Simulation summary

[HSE06 + Boltzmann transport with a constant mean free path] HfCuGa in P63/mmc, r2SCAN structure (remark: not checked against measurements; the lattice has imaginary phonons at 295 K in one or more functionals): Δρ⊥/ρ0 (orbital, averaged over three axes, Bλ = 100 T·nm) = 1.2 %, Δρ⊥/ρ0 (orbital, averaged over three axes, Bλ = 1000 T·nm) = 37 %, orbital Δρ/ρ (B ∥ I, three-axis average, Bℓ = 100 T nm) = 0.62 %, orbital Δρ/ρ (B ∥ I, three-axis average, Bℓ = 1000 T nm) = 15 %
[HSE06 + Boltzmann transport with a constant mean free path] HfPtAl intermetallic in P-62c, r2SCAN lattice parameters and atomic positions (remark: not checked against measurements): Δρ⊥/ρ0 (orbital, averaged over three axes, Bλ = 100 T·nm) = 1.9 %, Δρ⊥/ρ0 (orbital, averaged over three axes, Bλ = 1000 T·nm) = 65 %, orbital Δρ/ρ (B ∥ I, three-axis average, Bℓ = 100 T nm) = 0.61 %, orbital Δρ/ρ (B ∥ I, three-axis average, Bℓ = 1000 T nm) = 12 %
[r2SCAN + Boltzmann transport with a constant mean free path] Re3Ge7 (rhenium germanide) in Cmcm, r2SCAN-relaxed structure, a < b < c (remark: not checked against measurements): Δρ⊥/ρ0 (orbital, averaged over three axes, Bλ = 100 T·nm) = 1.2 %, Δρ⊥/ρ0 (orbital, averaged over three axes, Bλ = 1000 T·nm) = 70 %, orbital Δρ/ρ (B ∥ I, three-axis average, Bℓ = 100 T nm) = 0.095 %, orbital Δρ/ρ (B ∥ I, three-axis average, Bℓ = 1000 T nm) = 2.4 %
[PBEsol + Boltzmann transport with a constant mean free path] TaMo2B2 (tantalum molybdenum boride) in P4/mbm, r2SCAN lattice parameters and atomic positions (remark: not checked against measurements): Δρ⊥/ρ0 (orbital, averaged over three axes, Bλ = 100 T·nm) = 1.8 %, Δρ⊥/ρ0 (orbital, averaged over three axes, Bλ = 1000 T·nm) = 33 %, orbital Δρ/ρ (B ∥ I, three-axis average, Bℓ = 100 T nm) = 0.88 %, orbital Δρ/ρ (B ∥ I, three-axis average, Bℓ = 1000 T nm) = 15 %
[r2SCAN + Boltzmann transport with a constant mean free path] La3Ir2 intermetallic in R-3, r2SCAN lattice parameters and atomic positions (remark: not checked against measurements; the structure isn't fully relaxed): Δρ⊥/ρ0 (orbital, averaged over three axes, Bλ = 100 T·nm) = 5.9 %, Δρ⊥/ρ0 (orbital, averaged over three axes, Bλ = 1000 T·nm) = 120 %, orbital Δρ/ρ (B ∥ I, three-axis average, Bℓ = 100 T nm) = 3.8 %, orbital Δρ/ρ (B ∥ I, three-axis average, Bℓ = 1000 T nm) = 65 %
[PBEsol + Boltzmann transport with a constant mean free path] NiAs-type IrSb, r2SCAN lattice parameters and atomic positions (remark: not checked against measurements; the lattice has imaginary phonons at 295 K in one or more functionals): Δρ⊥/ρ0 (orbital, averaged over three axes, Bλ = 100 T·nm) = 0.63 %, Δρ⊥/ρ0 (orbital, averaged over three axes, Bλ = 1000 T·nm) = 20 %, orbital Δρ/ρ (B ∥ I, three-axis average, Bℓ = 100 T nm) = 0.18 %, orbital Δρ/ρ (B ∥ I, three-axis average, Bℓ = 1000 T nm) = 5.2 %
[PBEsol + Boltzmann transport with a constant mean free path] BaZn2 intermetallic in C2/c, r²SCAN geometry, cell setting with c < b < a (remark: not checked against measurements; in the main functional it relaxed into a higher symmetry): Δρ⊥/ρ0 (orbital, averaged over three axes, Bλ = 100 T·nm) = 3.8 %, Δρ⊥/ρ0 (orbital, averaged over three axes, Bλ = 1000 T·nm) = 84 %, orbital Δρ/ρ (B ∥ I, three-axis average, Bℓ = 100 T nm) = 1.9 %, orbital Δρ/ρ (B ∥ I, three-axis average, Bℓ = 1000 T nm) = 28 %
[LAK + Boltzmann transport with a constant mean free path] B2 LuCd, r2SCAN lattice parameters and atomic positions (remark: not checked against measurements): Δρ⊥/ρ0 (orbital, averaged over three axes, Bλ = 100 T·nm) = 1.2 %, Δρ⊥/ρ0 (orbital, averaged over three axes, Bλ = 1000 T·nm) = 24 %, orbital Δρ/ρ (B ∥ I, three-axis average, Bℓ = 100 T nm) = 0.19 %, orbital Δρ/ρ (B ∥ I, three-axis average, Bℓ = 1000 T nm) = 3.6 %
[r2SCAN + Boltzmann transport with a constant mean free path] Au2TiAl intermetallic in Fm-3m, r2SCAN lattice parameters and atomic positions (remark: not checked against measurements; the lattice has imaginary phonons at 295 K in one or more functionals): Δρ⊥/ρ0 (orbital, averaged over three axes, Bλ = 100 T·nm) = 0.47 %, Δρ⊥/ρ0 (orbital, averaged over three axes, Bλ = 1000 T·nm) = 7.5 %, orbital Δρ/ρ (B ∥ I, three-axis average, Bℓ = 100 T nm) = 0.36 %, orbital Δρ/ρ (B ∥ I, three-axis average, Bℓ = 1000 T nm) = 6.4 %
[PBEsol + Boltzmann transport with a constant mean free path] L12 TiPd3, r2SCAN lattice parameters and atomic positions (remark: not checked against measurements): Δρ⊥/ρ0 (orbital, averaged over three axes, Bλ = 100 T·nm) = 0.74 %, Δρ⊥/ρ0 (orbital, averaged over three axes, Bλ = 1000 T·nm) = 37 %, orbital Δρ/ρ (B ∥ I, three-axis average, Bℓ = 100 T nm) = 0.11 %, orbital Δρ/ρ (B ∥ I, three-axis average, Bℓ = 1000 T nm) = 0.89 %
[LAK + Boltzmann transport with a constant mean free path] SrRh2P2 (strontium rhodium phosphide) in I4/mmm, r2SCAN lattice parameters and atomic positions (remark: not checked against measurements): Δρ⊥/ρ0 (orbital, averaged over three axes, Bλ = 100 T·nm) = 0.88 %, Δρ⊥/ρ0 (orbital, averaged over three axes, Bλ = 1000 T·nm) = 33 %, orbital Δρ/ρ (B ∥ I, three-axis average, Bℓ = 100 T nm) = 0.27 %, orbital Δρ/ρ (B ∥ I, three-axis average, Bℓ = 1000 T nm) = 8.2 %
[r2SCAN + SOC + Boltzmann transport with a constant mean free path] Ti2GaC MAX phase in P63/mmc, r2SCAN lattice parameters and atomic positions (remark: not checked against measurements): Δρ⊥/ρ0 (orbital, averaged over three axes, Bλ = 100 T·nm) = 2.6 %, Δρ⊥/ρ0 (orbital, averaged over three axes, Bλ = 1000 T·nm) = 77 %, orbital Δρ/ρ (B ∥ I, three-axis average, Bℓ = 100 T nm) = 0.51 %, orbital Δρ/ρ (B ∥ I, three-axis average, Bℓ = 1000 T nm) = 9.1 %
[HSE06 + Boltzmann transport with a constant mean free path] lutetium tritelluride (LuTe3) in Cmcm, r2SCAN-optimized geometry with lattice parameters a < c < b (remark: not checked against measurements; without dispersion, so weakly bound layers or chains may lie too far apart): Δρ⊥/ρ0 (orbital, averaged over three axes, Bλ = 100 T·nm) = 1.8 %, Δρ⊥/ρ0 (orbital, averaged over three axes, Bλ = 1000 T·nm) = 84 %, orbital Δρ/ρ (B ∥ I, three-axis average, Bℓ = 100 T nm) = 0.58 %, orbital Δρ/ρ (B ∥ I, three-axis average, Bℓ = 1000 T nm) = 15 %
[r2SCAN + SOC + Boltzmann transport with a constant mean free path] Ti2Rh intermetallic in I4/mmm, r2SCAN lattice parameters and atomic positions (remark: not checked against measurements): Δρ⊥/ρ0 (orbital, averaged over three axes, Bλ = 100 T·nm) = 0.44 %, Δρ⊥/ρ0 (orbital, averaged over three axes, Bλ = 1000 T·nm) = 19 %, orbital Δρ/ρ (B ∥ I, three-axis average, Bℓ = 100 T nm) = 0.22 %, orbital Δρ/ρ (B ∥ I, three-axis average, Bℓ = 1000 T nm) = 11 %
[r2SCAN + SOC + Boltzmann transport with a constant mean free path] TaPt3 in P21/m, r2SCAN structure, axes a < b < c (remark: not checked against measurements): Δρ⊥/ρ0 (orbital, averaged over three axes, Bλ = 100 T·nm) = 1.4 %, Δρ⊥/ρ0 (orbital, averaged over three axes, Bλ = 1000 T·nm) = 42 %, orbital Δρ/ρ (B ∥ I, three-axis average, Bℓ = 100 T nm) = 0.66 %, orbital Δρ/ρ (B ∥ I, three-axis average, Bℓ = 1000 T nm) = 19 %
[PBEsol + Boltzmann transport with a constant mean free path] LaAuGe (lanthanum gold germanide) in P63mc, r2SCAN lattice parameters and atomic positions (remark: not checked against measurements): Δρ⊥/ρ0 (orbital, averaged over three axes, Bλ = 100 T·nm) = 1.3 %, Δρ⊥/ρ0 (orbital, averaged over three axes, Bλ = 1000 T·nm) = 75 %, orbital Δρ/ρ (B ∥ I, three-axis average, Bℓ = 100 T nm) = 0.058 %, orbital Δρ/ρ (B ∥ I, three-axis average, Bℓ = 1000 T nm) = 1.4 %